Computed values

At the r2SCAN level, tetragonal Ti7TaO16 [P-42m] shows a formation energy from the elements of -3.3 eV/atom.
At the HSE06 level, bayerite Al(OH)3 [P21/c] shows a calculated smallest direct gap of 7.57 eV.
According to r2SCAN, the tetragonal Zn19S18 (100) surface [P-4m2] has a surface energy per unit area of 0.5 J/m².
At the the study of doping limits (r²SCAN+rVV10, against HSE06's band edges) level, rhombohedral SrCaTeSe [R3m] shows a p-type pinning energy relative to the VBM of -0.53 eV, an upper limit of the Fermi level under n-type doping, measured down from the CBM of -1.25 eV and a max(n-type doping limit below CBM, p-type doping limit above VBM) of -0.53 eV.
According to r2SCAN, Zr5TaC6 [C2/c] has a crystal density of 7.74 g/cm³, a formation energy with respect to competing phases of -6 meV/atom, a crystal binding energy relative to isolated atoms of 7.82 eV/atom and a total density of states (TDOS) at E_F of 0.17 per eV per atom.
At the r2SCAN level, the monoclinic Na3AuGa4Si8O24 (011) surface [P2] shows a surface energy per unit area of 0.8 J/m².
According to r²SCAN+rVV10, monoclinic Ba3GaN3 [P2_1/c] has a mean atomic volume of 20 Å3/atom.
At the r2SCAN level, the (100) surface of Co2Ge3 [C2/c] shows a surface energy per unit area of 1.2 J/m².
At the r2SCAN level, monoclinic Sc5C2O3 [C2/m] shows a crystal density of 4.22 g/cm³, a formation energy with respect to competing phases of -14 meV/atom, a crystal binding energy relative to isolated atoms of 6.80 eV/atom and a total density of states (TDOS) at E_F of 0.17 per eV per atom.
At the r²SCAN+D4 level, trigonal CdP2O6N2H6 [P3] shows a magnetic moment per atom of 0.0 Bohr magnetons per atom.
At the HSE06 level, Ge2Si11 [Pnma] shows a calculated energy band gap of 1.3 eV.
According to G0W0 with spin-orbit coupling, tetragonal ordered Sr0.2Ca0.8O [I4/m] has a calculated energy band gap of 6.2 eV.